Ta4AlC3 MAX phase / AM05 / density of electronic states g(E) within roughly 0.4 eV on either side of the Fermi level: 0.301 states/eV per atom
Ta2Nb2TiC5 (space group R3m, #160), zirconium replacing niobium (site 2 of 2), 1 of 8 replaced / r2SCAN / density of electronic states g(E) within roughly 0.4 eV on either side of the Fermi level: 0.309 states/eV per atom
Hf3Te2 (space group I4/mmm, #139), tin replacing hafnium (10-fold site), 1 of 15 replaced / LDA / density of electronic states g(E) within roughly 0.4 eV on either side of the Fermi level: 0.549 states/eV per atom
La2Ir4Ge3Si (space group C222, #21), aluminum replacing germanium (4-fold site), 1 of 9 replaced / PBEsol / density of electronic states g(E) within roughly 0.4 eV on either side of the Fermi level: 0.547 states/eV per atom
YNbSn (space group P4/nmm, #129), neutral yttrium self-interstitial, 24-site supercell / SCAN+rVV10 / density of electronic states g(E) within roughly 0.4 eV on either side of the Fermi level: 0.656 states/eV per atom
ScAuIn5 (space group P4/mmm, #123), neutral indium-on-gold antisite, 28-site supercell / r2SCAN / density of electronic states g(E) within roughly 0.4 eV on either side of the Fermi level: 0.413 states/eV per atom
Sc2AsTe (space group P6_3/mmc, #194), (11-20) surface plane, 5.9-Å-thick slab / PBEsol / density of electronic states g(E) within roughly 0.4 eV on either side of the Fermi level: 0.598 states/eV per atom
Co21Ga2B6 (space group Fm-3m, #225), phosphorus replacing boron, 1 of 6 replaced / HISS (remark: doubtful: the cells may be in different spin or electronic states, so their differences needn't come from the stated change) / density of electronic states g(E) within roughly 0.4 eV on either side of the Fermi level: 0.200 states/eV per atom / spin polarisation of the electronic states near the Fermi level: -17.92 % / M_tot per cell: 33.85 μ_B / maximum site-projected spin moment: 2.014 μ_B
SrPtCuAs2 (space group P4/nmm, #129) / LDA / density of electronic states g(E) within roughly 0.4 eV on either side of the Fermi level: 0.281 states/eV per atom
β-LiPb (space group Pm-3m, #221) / PBEsol / density of electronic states g(E) within roughly 0.4 eV on either side of the Fermi level: 0.349 states/eV per atom
Ni5Al3 (space group Cmmm, #65) / HSE06 / density of electronic states g(E) within roughly 0.4 eV on either side of the Fermi level: 0.303 states/eV per atom
Mg6ZnAl (space group C2/m, #12), neutral magnesium-site vacancy (next to 2 Al, 8 Mg and 2 Zn), 32-site supercell / HSE06 / density of electronic states g(E) within roughly 0.4 eV on either side of the Fermi level: 0.315 states/eV per atom
BaSc2Pt2 (space group I4/mmm), neutral Sc vacancy, 25-atom cell / PBEsol / density of electronic states g(E) within roughly 0.4 eV on either side of the Fermi level: 0.711 states/eV per atom
SrFe2PAs (space group I4mm), neutral Sr vacancy, 25-atom cell / HISS / density of electronic states g(E) within roughly 0.4 eV on either side of the Fermi level: 0.399 states/eV per atom
La2VIr4Si3 (space group P-4m2, #115), germanium replacing silicon (5-fold site), 1 of 9 replaced / PBEsol (remark: doubtful: it relaxed to a cell whose proportions differ from the given one's by over 8%) / density of electronic states g(E) within roughly 0.4 eV on either side of the Fermi level: 0.686 states/eV per atom / spin polarisation of the electronic states near the Fermi level: -0.47 % / M_tot per cell: 0.381 μ_B / maximum site-projected spin moment: 0.086 μ_B
Pd3Ni4Ge4 (space group Imm2) / r2SCAN / density of electronic states g(E) within roughly 0.4 eV on either side of the Fermi level: 0.406 states/eV per atom
MgRuSi4 (space group Fmmm), neutral Si-on-Ru antisite, 24-atom cell / HSE06 / density of electronic states g(E) within roughly 0.4 eV on either side of the Fermi level: 0.292 states/eV per atom
CaLaPt4In2 (space group P-6m2, #187), silver replacing platinum (next to 3 Ca, 3 In, 1 La and 4 Pt), 1 of 16 replaced / rev-vdW-DF2 / density of electronic states g(E) within roughly 0.4 eV on either side of the Fermi level: 0.452 states/eV per atom
Co3Pd2 (space group P-6m2, #187) / HSE06 / density of electronic states g(E) within roughly 0.4 eV on either side of the Fermi level: 0.452 states/eV per atom / spin polarisation of the electronic states near the Fermi level: -51.25 % / maximum site-projected spin moment: 2.302 μ_B
HfAu4 (space group Fmmm) / WC / density of electronic states g(E) within roughly 0.4 eV on either side of the Fermi level: 0.410 states/eV per atom
YCu6Ge2 (space group P4/mmm, #123), neutral copper-on-germanium antisite, 36-site supercell / PBEsol / density of electronic states g(E) within roughly 0.4 eV on either side of the Fermi level: 0.346 states/eV per atom
Ni4AlGe (space group Pmc2_1, #26), neutral aluminum-on-germanium antisite, 24-site supercell / HSE06 / density of electronic states g(E) within roughly 0.4 eV on either side of the Fermi level: 0.332 states/eV per atom
Sc5In2Al (space group Fmmm) / r2SCAN+D3(BJ)+SOC / density of electronic states g(E) within roughly 0.4 eV on either side of the Fermi level: 1.083 states/eV per atom
NaTmS2 (space group R-3m, #166), zirconium replacing thulium, 25% Zr substitution / LDA / density of electronic states g(E) within roughly 0.4 eV on either side of the Fermi level: 1.677 states/eV per atom / spin polarisation of the electronic states near the Fermi level: -97.78 % / M_tot per cell: 5 μ_B / maximum site-projected spin moment: 1.542 μ_B
Mg9CdAu6 (space group P-31m, #162), far configuration / HSE06 / density of electronic states g(E) within roughly 0.4 eV on either side of the Fermi level: 0.281 states/eV per atom
MgLaCoAl2 (space group P4/mmm, #123), neutral aluminum-site vacancy, 30-site supercell / r2SCAN / density of electronic states g(E) within roughly 0.4 eV on either side of the Fermi level: 0.496 states/eV per atom
Mg4Ag3In (space group P4/mmm), Ga substituting for In, 1 in 4 / OFR2 / density of electronic states g(E) within roughly 0.4 eV on either side of the Fermi level: 0.275 states/eV per atom
YNi2Al3 (space group P6/mmm), neutral Y vacancy (18-fold site), 36-atom cell / r2SCAN+SOC / density of electronic states g(E) within roughly 0.4 eV on either side of the Fermi level: 0.434 states/eV per atom
alpha-FeSi2, calcium replacing iron, 1 of 8 replaced / LDA / density of electronic states g(E) within roughly 0.4 eV on either side of the Fermi level: 0.542 states/eV per atom / spin polarisation of the electronic states near the Fermi level: 8.54 % / M_tot per cell: 1.733 μ_B / maximum site-projected spin moment: 0.387 μ_B
Cu3AsSe4 (space group P-43m), Sb substituting for As, 1 in 8 / r2SCAN+SOC / density of electronic states g(E) within roughly 0.4 eV on either side of the Fermi level: 0.410 states/eV per atom
Mn3FePt2Ni6 (space group Pmm2, #25), silver replacing manganese (next to 1 Fe, 8 Ni and 3 Pt), 1 of 6 replaced / r2SCAN / density of electronic states g(E) within roughly 0.4 eV on either side of the Fermi level: 0.635 states/eV per atom / spin polarisation of the electronic states near the Fermi level: -32.75 % / M_tot per cell: 33.65 μ_B / maximum site-projected spin moment: 3.736 μ_B
BaSrAgB2S6 (space group Cm, #8) / HSE06 / density of electronic states g(E) within roughly 0.4 eV on either side of the Fermi level: 0.075 states/eV per atom